beta-Si$_3$N$_4$ [P6$_3$/m], Zn interstitial ($\mathrm{Zn_{i}}$)
functional: r2SCAN
remark: the spin is unsure; a lower state may be missing
unpaired electrons (charge +2): 0.0
unpaired electrons (charge +1): 1
unpaired electrons (charge 0): 0.0
unpaired electrons (charge -2): 0.0
local moment on the Zn atom (charge +1, in its PAW sphere): 0.39 μB

zinc-blende GeSi [F-43m], F on Ge's site
functional: r2SCAN
unpaired electrons (charge +1): 0.0
unpaired electrons (charge 0): 1
unpaired electrons (charge -1): 0.0
local moment on the F atom (charge 0, in its PAW sphere): 0.03 μB